DFT results

compound & space group & method & DOS within ~0.2 eV of E$_F$ [states/eV per atom] & Hill-averaged shear modulus G$_H$ [GPa] & aggregate Young's modulus Y (VRH) [GPa] & elastic stiffness coefficient c$_{11}$ [GPa] & elastic stiffness coefficient c$_{12}$ [GPa] & elastic stiffness coefficient c$_{13}$ [GPa] \\
\hline
TiRh$_4$ intermetallic & I4/m, no. 87 & DFT-PBEsol & 0.748 & 131.0 & 336.9 & 410.6 & 171.6 & 206.2 \\